With HSE06, we obtain for Fe3 Ni6 O16 Si3 (space group C2, #5) a calculated least direct gap of 1.70 eV and a density of 5.29 g/cm³.

With HSE06, we obtain for AuInI4 (space group I-4) a calculated band gap of 2.6 eV.

Calculations on SeOBr2 (space group P-1) with r²SCAN+D4 yield a net moment of 0.0 μB per atom.

Calculations on Mn1 Sn1 Te4 Tl2 (space group I-42m, #121) with r2SCAN yield a calculated band gap of 0.9 eV.